Computed values

## Al2ScLaO6 (Imm2, orthorhombic)
r2SCAN results
lattice constant a: 5.300 Å
lattice constant b: 7.414 Å
lattice constant c: 5.227 Å
density: 5.398 g/cm³
mean distance to the nearest neighbour: 1.961 Å
shortest distance from Sc to its first shell of neighbours: 2.159 Å

## CuAuBa2As2 (P-6m2, hexagonal), 4 GPa
r2SCAN results
lattice constant a: 4.405 Å
lattice constant c: 8.882 Å
density: 7.621 g/cm³
mean distance to the nearest neighbour: 2.815 Å
shortest distance from Ba to its first shell of neighbours: 3.357 Å
longest distance from Ba to its first shell of neighbours: 3.395 Å

## InB3N4 (Amm2, orthorhombic), biaxially strained by -0.75% in the (010) plane
HSE06 results
lattice constant a: 2.620 Å
lattice constant b: 7.123 Å
lattice constant c: 8.253 Å
density: 4.382 g/cm³
mean distance to the nearest neighbour: 1.520 Å
shortest distance from N to its first shell of neighbours: 1.313 Å

## Ag4Sr (I4/mmm, tetragonal)
r2SCAN results
lattice constant a: 4.382 Å
lattice constant c: 12.11 Å
density: 7.411 g/cm³
mean distance to the nearest neighbour: 2.853 Å
shortest distance from Sr to its first shell of neighbours: 3.376 Å
longest distance from Sr to its first shell of neighbours: 3.738 Å

## Ga2Sc3Na3N6 (P-6, hexagonal), biaxially strained by +1.6% in the (0001) plane
r2SCAN results
lattice constant a: 7.013 Å
lattice constant c: 4.492 Å
density: 3.708 g/cm³
mean distance to the nearest neighbour: 2.014 Å
shortest distance from Ga to its first shell of neighbours: 1.870 Å
longest distance from Ga to its first shell of neighbours: 1.918 Å

## WTiZr2N4 (C2/m, monoclinic), biaxially strained by -0.5% in the (100) plane
r2SCAN results
lattice constant a: 10.25 Å
lattice constant b: 3.119 Å
lattice constant c: 5.532 Å
density: 9.008 g/cm³
mean distance to the nearest neighbour: 2.161 Å
shortest distance from Zr to its first shell of neighbours: 2.227 Å

## C6H10O6 (C2, monoclinic), 6 GPa
r2SCAN+D3(BJ) results
lattice constant a: 14.19 Å
lattice constant b: 3.866 Å
lattice constant c: 6.434 Å
density: 1.868 g/cm³
mean distance to the nearest neighbour: 1.132 Å

## GeSn4S2Te3 (I4/mmm, tetragonal)
r2SCAN results
lattice constant a: 4.303 Å
lattice constant c: 30.50 Å
density: 5.849 g/cm³
mean distance to the nearest neighbour: 2.967 Å

## Hg2SSe (P3m1)
r2SCAN results
lattice constant a: 4.286 Å
lattice constant c: 7.021 Å
density: 7.616 g/cm³
mean distance to the nearest neighbour: 2.600 Å

## NiHf8Ge3 (P422, tetragonal)
r2SCAN results
lattice constant a: 6.563 Å
lattice constant c: 5.241 Å
density: 12.54 g/cm³
mean distance to the nearest neighbour: 2.723 Å
shortest distance from Hf to its first shell of neighbours: 2.774 Å
longest distance from Hf to its first shell of neighbours: 3.549 Å

## K2NiH4 (I4/mmm)
HSE06 results
lattice constant a: 5.754 Å
lattice constant c: 7.405 Å
density: 1.909 g/cm³
mean distance to the nearest neighbour: 1.894 Å
shortest distance from Ni to its first shell of neighbours: 1.534 Å
longest distance from Ni to its first shell of neighbours: 1.534 Å

## NbC (P-6m2, hexagonal), [0001] axis strained uniaxially by -1.6%
r2SCAN results
lattice constant a: 3.070 Å
lattice constant c: 2.817 Å
density: 7.580 g/cm³
mean distance to the nearest neighbour: 2.264 Å
shortest distance from C to its first shell of neighbours: 2.264 Å
longest distance from C to its first shell of neighbours: 2.264 Å
observed: unstrained NbC (face-centred cubic, Fm-3m): density = 7.85 g/cm³ (theoretical density)

## CrCu2GeSe4 (I-42m, tetragonal), biaxially strained by +1.5% in the (001) plane
PBEsol results
lattice constant a: 5.734 Å
lattice constant c: 10.59 Å
density: 5.412 g/cm³
mean distance to the nearest neighbour: 2.407 Å
shortest distance from Se to its first shell of neighbours: 2.391 Å
longest distance from Se to its first shell of neighbours: 2.476 Å

## Al4Co3Rh (P4/mmm, tetragonal)
r2SCAN results
lattice constant a: 2.868 Å
lattice constant c: 11.44 Å
density: 6.845 g/cm³
mean distance to the nearest neighbour: 2.469 Å

## B6P5As (Cm, monoclinic)
r2SCAN results
lattice constant a: 16.81 Å
lattice constant b: 3.235 Å
lattice constant c: 5.603 Å
density: 3.407 g/cm³
mean distance to the nearest neighbour: 1.964 Å
β of the conventional cell: 109.5 °

## Na4Cr3NiO8 (P2/m)
PBE+U results
lattice constant a: 5.245 Å
lattice constant b: 6.068 Å
lattice constant c: 5.642 Å
β of the conventional cell: 108.2 °

## Ag3GdSi2 (Imma, orthorhombic)
PBE+U results
lattice constant a: 8.431 Å
lattice constant b: 9.832 Å
lattice constant c: 5.563 Å

## WMoTi4Se2Te10 (Cm, monoclinic)
r2SCAN+rVV10 results
lattice constant a: 13.88 Å
lattice constant b: 10.91 Å
lattice constant c: 6.286 Å
density: 6.740 g/cm³
mean distance to the nearest neighbour: 2.652 Å
β of the conventional cell: 99.48 °

## ScSiSe3 (R-3, rhombohedral), biaxially strained by +4.5% in the (0001) plane
HSE06+D3 results
lattice constant a: 6.764 Å
lattice constant c: 20.05 Å
density: 3.887 g/cm³
mean distance to the nearest neighbour: 2.391 Å
shortest distance from Se to its first shell of neighbours: 2.309 Å
longest distance from Se to its first shell of neighbours: 2.309 Å

## Al2Rh3Mo (P4/mmm, tetragonal)
r2SCAN results
lattice constant a: 2.868 Å
lattice constant c: 9.938 Å
density: 9.318 g/cm³
mean distance to the nearest neighbour: 2.585 Å
shortest distance from Mo to its first shell of neighbours: 2.756 Å
longest distance from Mo to its first shell of neighbours: 2.868 Å

## Ga2Al2N3P (Cm), +2% uniaxial strain along [001]
r2SCAN results
lattice constant a: 12.33 Å
lattice constant b: 3.301 Å
lattice constant c: 5.852 Å
density: 4.211 g/cm³
mean distance to the nearest neighbour: 1.984 Å
shortest distance from N to its first shell of neighbours: 1.917 Å

## MoAg2Br6 (R-3, rhombohedral), [11-20] axis strained uniaxially by -0.5%
r2SCAN+rVV10 results
lattice constant a: 6.873 Å
lattice constant c: 17.84 Å
density: 5.421 g/cm³
mean distance to the nearest neighbour: 2.621 Å
shortest distance from Ag to its first shell of neighbours: 2.803 Å
longest distance from Ag to its first shell of neighbours: 2.857 Å

## 1T-PtSe2
r2SCAN+D3(BJ) results
lattice constant a: 3.733 Å
lattice constant c: 5.205 Å
density: 9.334 g/cm³
mean distance to the nearest neighbour: 2.514 Å
shortest distance from Se to its first shell of neighbours: 2.514 Å
longest distance from Se to its first shell of neighbours: 2.514 Å
observed: a = 3.73, c = 5.07 Å (CdI2 type, X-ray diffraction), density = 9.53 g/cm³

## Zr2Si (I4/mcm, tetragonal), [001] axis strained uniaxially by -0.75%
r2SCAN results
lattice constant a: 6.644 Å
lattice constant c: 5.252 Å
density: 6.031 g/cm³
mean distance to the nearest neighbour: 2.761 Å
shortest distance from Si to its first shell of neighbours: 2.626 Å
longest distance from Si to its first shell of neighbours: 2.828 Å
observed: unstrained Zr2Si (Al2Cu type, I4/mcm): density = 6.04 g/cm³; unstrained Zr2Si (CuAl2 type, I4/mcm): a = 6.568 Å